At the r²SCAN level, the W-O pair (W on Cu's site and interstitial O) in Cu [Fm-3m] (108-site supercell, 3.11 Å apart, sharing 3 host neighbours, O beside 6 Cu) shows a d_min(O-Cu) of 1.97 angstrom.